hexagonal NbMnGe (space group P-62m) was studied in DFT-r2SCAN, where its avg. Bader charge (Nb) equals 0.92 e, its avg. Bader charge (Mn) equals 0.31 e and its avg. Bader charge (Ge) equals -1.23 e.